First-principles data

Fe2Al3Ga [Fd-3m] / PBEsol (remark: without LO-TO splitting) / ω_max(Γ): 374 cm⁻¹
Al3BInSb5 [R3m] / PET-MAD-S 1.6 (machine-learned potential) / enthalpy of formation: -0.01 eV per atom